formula, space group, theory, result
Mg2Ir3Ge, R-3m, r2SCAN, DOS at EF with SOC 0.88 per eV per atom
PbBa₂F₈, #8, r2SCAN, bulk modulus B0 47 GPa